Crystal; Symmetry; System; Functional; Remark; Result
Pb5CdSe3Te3; P3m1, trigonal; (11-20) biaxial strain, ε∥ = -4.5%, ε⊥ = 0; PBEsol; -; mean in-plane stress σ∥ (positive = tensile) -6.730 GPa
Rb2CuAuCl2Br4; I4/mmm, tetragonal; 1.5 GPa; PBEsol+DMFT; -; "maximum long-time d-shell magnetic moment in the paramagnetic phase 0.003 μ_B; largest instantaneous d-shell magnetic moment 0.271 μ_B"
ordered BeMg2.5Zn0.5S4; C2, monoclinic; -; r2SCAN; -; enthalpy of formation -1.4 eV per atom
TiRhPdGa; F-43m, cubic; constrained to the MnRhPdGa lattice; revTPSS; -; "density of electronic states g(E) within roughly 0.2 eV on either side of the Fermi level 0.843 states/eV per atom; mean Fermi velocity ⟨vF⟩ 2.749 10⁵ m/s"
NbW2; Fd-3m; -; HSE06; -; density of electronic states g(E) within roughly 0.2 eV on either side of the Fermi level 0.637 states/eV per atom
GaBr2I; C2/m; at 4 GPa; r2SCAN+D3(BJ); doubtful; effective mass of electrons 1.33 m₀
Na2ScH5; P4/mmm, tetragonal; -; HSE06; -; calculated energy band gap 2.7 eV
Hf4TiV; Amm2, orthorhombic; -; PET-OMat-S (machine-learned potential); -; enthalpy of formation 0.1 eV per atom
PbCuAsS4; I-4; I-4 order with 33% unlike pairs; r2SCAN; -; enthalpy of formation -0.2 eV per atom
NaFe2BiO6; R3; spins ferromagnetic; LAK; -; magnetization M 0.8 μ_B/atom
Na2Li2MgZnTe4; Cm; +2.4% uniaxial strain along [010]; PBE0; -; calculated minimum direct band gap 2.561 eV
Y2Co6Al3B; P-6m2, hexagonal; -; r2SCAN; -; "density of electronic states g(E) within roughly 0.4 eV on either side of the Fermi level 0.679 states/eV per atom; spin polarisation of the electronic states near the Fermi level -39.89 %; maximum local spin moment 0.856 μ_B"
ordered Ta0.2Nb0.8W; P4/mmm, tetragonal; -; HSE06; without LO-TO splitting; highest phonon wavenumber at q = 0 (without LO–TO splitting) 267 cm-1
MgPd3Cu2; P-3m1, trigonal; (10-10) biaxial strain, ε = +1.5%; rSCAN; -; "density of electronic states g(E) within roughly 0.2 eV on either side of the Fermi level 0.205 states/eV per atom; E(ε) − E(0) 3.998 meV atom⁻¹; mean in-plane stress σ∥ (positive = tensile) 3.121 GPa"
ScNi4In; F-43m, cubic; -; PBEsol+U; -; volume per atom 13 Å³ per atom
NaMoGa2F6; Fm-3m, cubic; -; sX-LDA; -; magnetization M 0.3 μ_B/atom
tetragonal pentaerythritol (C5H12O4); -; 8 GPa; MS-B86bl; -; effective mass of electrons 0.79 m₀
ordered Ga1.5Al1.5P2N; P3m1, trigonal; -; HSE06; -; enthalpy of formation -0.5 eV per atom
SnAu2H8; P-1, triclinic; +1.6% axial strain along [100] at fixed cross-section; rev-vdW-DF2; -; "E(ε) − E(0) 0.172 meV atom⁻¹; applied uniaxial stress (σ > 0 for tension) 0.655 GPa"
TaSeS; P-3m1; -; rev-vdW-DF2; -; volume per atom 21 Å³ per atom
Y2Sc2BiSe3; Cmmm, orthorhombic; -; PET-MAD-S 1.6 (machine-learned potential); -; "isotropic shear modulus μ (Hill approximation) 38.52 GPa; polycrystalline Young's modulus (Hill) 98.07 GPa; Poisson's ratio (Voigt–Reuss–Hill average) 0.273; longitudinal wave speed cL in a polycrystal 4.463 km s⁻¹; polycrystalline shear wave velocity 2.493 km s⁻¹; elastic Debye temperature θD 286.9 K"
KAg3F6; Cmmm; -; SevenNet-l3i5 (machine-learned potential); -; enthalpy of formation -1.5 eV per atom
ordered CoSi1.5Ge0.5; Pn-3m, cubic; -; r2SCAN; -; volume per atom 13 Å³ per atom
CaVAsO6; P312; -; LDA; -; effective mass of electrons 0.96 m₀